Computed values

formula; space group; system; functional; remark; result
Rb2AuLiSe2; C2/m; -; DD-r²SCANH; -; calculated band-gap energy 3.80 eV
Tl2SbBi; I-42d, #122; -; MACE-MPA-0 (machine-learned potential); -; cell volume per atom 39.9 Å^3/atom
BaMgAl3; I-4m2, #119; -; PBEsol; -; cell volume per atom 24.4 Å^3/atom
HgBe4S5; I-4m2; -3% uniaxial strain along [110], other dimensions held; PBEsol; without LO-TO splitting; highest Γ-point phonon frequency 656 cm⁻¹